compound & space group & lab value & functional & frequency of the highest polar LO mode [cm⁻¹] \\
\hline
CrAsS & P213 & - & r2SCAN and HSE06 & 359 \\
CeZrF$_{7}$ & #4 & - & r2SCAN+U and HSE06 & 625 \\
magnesium thioaluminate (MgAl$_{2}$S$_{4}$) & #166 & - & r2SCAN and r2SCAN+rVV10 & 596 \\
silicon diphosphate (SiP$_{2}$O$_{7}$) & #14 & - & r²SCAN & 1309 \\
CaGa$_{2}$As$_{2}$ & #194 & - & r²SCAN & 256 \\
strontium zirconium trioxide (SrZrO$_{3}$) & #74 & - & r²SCAN & 725 \\
Ba$_{2}$Sr$_{3}$CaTe$_{6}$ & #12 & - & r2SCAN and r2SCAN+rVV10 & 175 \\
CsLiBr2 & P4/nmm & - & r2SCAN and r2SCAN+rVV10 & 374 \\
Cs$_{6}$Cr$_{2}$O$_{7}$ & #14 & - & r2SCAN+U and HSE06 & 795 \\
MnAsO4 & P21/c & - & r2SCAN+U and HSE06 & 963 \\
TaSeO5 & P1 & - & r²SCAN & 1001 \\
Mg$_{2}$FeF$_{6}$ & #136 & - & r2SCAN+U and HSE06 & 600 \\
AuAsO$_{4}$ & #15 & - & r²SCAN & 877 \\
quadruple perovskite Cu3Fe4NdO12 & - & - & r2SCAN+U and HSE06 & 648 \\
lanthanum zirconium oxide (La$_{2}$Zr$_{2}$O$_{7}$) & #36 & - & r²SCAN & 771 \\
stannic selenite (Sn(SeO$_{3}$)$_{2}$) & #14 & - & r²SCAN & 895 \\
barium ferroniobate (Ba$_{2}$FeNbO$_{6}$) & #225 & - & r2SCAN+U and HSE06 & 692 \\
orthorhombic germanium(II) selenide & - & - & r2SCAN and r2SCAN+rVV10 & 231 \\
ThV$_{2}$O$_{7}$·2H$_{2}$O & #2 & - & r²SCAN & 3707 \\
wurtzite lithium chloride & - & LiCl (NaCl type, Fm-3m): zone-centre LO phonon 398 cm⁻¹ (infrared reflectivity oscillator fit) & r²SCAN & 445 \\
Co3V2O8 & Cmc21 & - & r2SCAN+U and HSE06 & 924 \\
K$_{2}$Cd(N$_{3}$)$_{4}$ & #12 & - & r²SCAN & 2258 \\
tavorite-type lithium cobalt fluorosulfate & - & - & r2SCAN+U and HSE06 & 1245 \\
RbSm2CuS4 & Cmcm & - & r²SCAN & 326 \\